DFT results

compound  space group  theory  result
C13H14Cl2N2Zn  P21/m, #11  r²SCAN+rVV10  nearest-neighbour H–C distance 1.08 Å; nearest-neighbour N–C distance 1.34 Å; C–C nearest-neighbor distance 1.38 Å; nearest-neighbour N–Zn distance 2.03 Å; nearest-neighbour Zn–Cl distance 2.24 Å
La2 Ni1 O6 Zn1  C2/m, #12  r²SCAN+U  nearest-neighbour Ni–O distance 1.88 Å; nearest-neighbour Zn–O distance 2.03 Å; nearest-neighbour La–O distance 2.42 Å
PaFeSi  Cmcm  r2SCAN  nearest-neighbour Fe–Si distance 2.34 Å; nearest-neighbour Pa–Fe distance 2.42 Å
Cl5 Fe1 Ni1  C2/c, #15  r²SCAN+U+rVV10  nearest-neighbour Fe–Cl distance 2.21 Å; nearest-neighbour Ni–Cl distance 2.35 Å
Mo1 P4 Rb6  P63mc, #186  r²SCAN+rVV10  nearest-neighbour Mo–P distance 2.30 Å; nearest-neighbour Rb–P distance 3.36 Å
EuY2S4  Pnma  r2SCAN  nearest-neighbour Y–S distance 2.72 Å; nearest-neighbour Eu–S distance 2.95 Å
Cs1 S2 Te1  P2/c, #13  r²SCAN+rVV10  nearest-neighbour Te–S distance 2.33 Å; nearest-neighbour Cs–S distance 3.49 Å
Fe1 Ta2 W1  P4/mmm, #123  r2SCAN  nearest-neighbour Ta–Fe distance 2.71 Å; nearest-neighbour Ta–W distance 2.76 Å
Br6 Fr1 Tl5  C2/m, #12  r²SCAN+rVV10  nearest-neighbour Tl–Br distance 3.21 Å; nearest-neighbour Fr–Br distance 3.52 Å
B2 Ca1 N1 Rh2  I4/mmm, #139  r2SCAN  nearest-neighbour B–N distance 1.42 Å; nearest-neighbour Rh–B distance 2.19 Å; nearest-neighbour Ca–N distance 2.67 Å
La1 Zn11  I41/amd, #141  r2SCAN  Zn–Zn nearest-neighbor distance 2.57 Å; nearest-neighbour La–Zn distance 3.27 Å
Co1 Se3 U1  Pnma, #62  r2SCAN  nearest-neighbour Co–Se distance 2.44 Å; nearest-neighbour U–Se distance 2.82 Å
Au1 Cu1 Ta1  P-6m2, #187  r2SCAN  nearest-neighbour Cu–Au distance 2.56 Å; Ta–Ta nearest-neighbor distance 2.71 Å
Ac1 Ag1 Cl6 Na2  R3, #146  r²SCAN+rVV10  nearest-neighbour Ag–Cl distance 2.69 Å; nearest-neighbour Na–Cl distance 2.70 Å; nearest-neighbour Ac–Cl distance 2.86 Å
Ba2 Dy1 Np1 O6  C2/m, #12  r2SCAN  nearest-neighbour Np–O distance 2.14 Å; nearest-neighbour Dy–O distance 2.25 Å; nearest-neighbour Ba–O distance 2.71 Å
Pd4 Sc5 Zr1  P4/mmm, #123  r2SCAN  nearest-neighbour Sc–Pd distance 2.84 Å; nearest-neighbour Sc–Zr distance 3.20 Å
Pt1 Rh1 W2  Pmm2, #25  r2SCAN  nearest-neighbour W–Rh distance 2.73 Å; nearest-neighbour W–Pt distance 2.74 Å
La2 Pt4 Sn3 Ti1  P-4m2, #115  r2SCAN  nearest-neighbour Pt–Sn distance 2.61 Å; nearest-neighbour Ti–Pt distance 2.65 Å; nearest-neighbour La–Sn distance 3.44 Å
Ca1 Li2 O7 Ta2  I4/mmm, #139  r2SCAN  nearest-neighbour Ta–O distance 1.88 Å; nearest-neighbour Li–O distance 2.05 Å; nearest-neighbour Ca–O distance 2.68 Å
La3 O1 Sb2  Pnma, #62  r²SCAN+rVV10  nearest-neighbour La–O distance 2.33 Å; nearest-neighbour La–Sb distance 3.22 Å
Ca1 Ge4 Na1 Rh4  P4/mmm, #123  r2SCAN  nearest-neighbour Rh–Ge distance 2.42 Å; nearest-neighbour Ca–Ge distance 3.21 Å; nearest-neighbour Na–Ge distance 3.21 Å
O6 Pu1 Sr2 V1  P21/c, #14  r²SCAN+U  nearest-neighbour V–O distance 1.88 Å; nearest-neighbour Pu–O distance 2.18 Å; nearest-neighbour Sr–O distance 2.52 Å
Ag1 Ga1 In3  Cmce, #64  r2SCAN  Ga–Ga nearest-neighbor distance 2.55 Å; Ag–Ag nearest-neighbor distance 2.86 Å; nearest-neighbour In–Ga distance 2.86 Å; nearest-neighbour Ag–In distance 2.95 Å
Pd3 Y1 Zn2  P63/mmc, #194  r2SCAN  nearest-neighbour Pd–Zn distance 2.56 Å; nearest-neighbour Y–Pd distance 2.93 Å